DFT results

formula & space group & system & method & remark & result & observed \\
\hline
barium bismuth tantalum oxide Ba$_{2}$BiTaO$_{6}$ & Amm2 & - & MACE-MPA-0 (machine-learned potential) & - & cell volume per atom 17.3 Å3/atom & - \\
SnSi5C4Ge2 & P3m1 & -0.5% uniaxial strain along [1-100] & PET-OMat-S (machine-learned potential) & - & E$_{strain}$ 0.193 meV atom⁻¹; uniaxial stress (+ tensile, − compressive) -0.838 GPa & - \\
calcium manganese oxide Ca$_{3}$MnO$_{4}$ & C2/m & under biaxial strain of -0.5% in the (010) plane & LDA+U & - & cell volume per atom 12.3 Å3/atom & - \\
SrAuAs & P63/mmc & -3% biaxial strain in the (10-10) plane & DFT (r2SCAN) & doubtful: the k-mesh, or the interpolation on it, may be too coarse & minimum optical phonon frequency ω$_{min}$ at the Γ point (imaginary modes negative) 54.69 cm-1 & - \\
intermetallic Ni$_{3}$Sn$_{2}$Bi$_{2}$ & C2/m & - & DFT (r2SCAN) & - & E$_{f}$ -0.01 eV per atom & - \\
NiSbTe$_{4}$ & P2/m & under biaxial strain of -0.8% in the (010) plane & DFT-PBEsol & - & density of states within about 0.2 eV of the Fermi energy 0.597 states/eV per atom & - \\
Pb$_{2}$STe & Pmm2 & under biaxial strain of -3% in the (100) plane & DFT (r2SCAN) & - & E$_{strain}$ 13.51 meV atom⁻¹; mean in-plane stress σ$_{∥}$ (positive = tensile) -2.259 GPa & - \\
C15 CaAl$_{2}$ & - & - & rSCAN & doubtful: it includes the strain energy of another functional's geometry & E$_{f}$ -0.38 eV per atom & formation enthalpy = -100 kJ/mol \\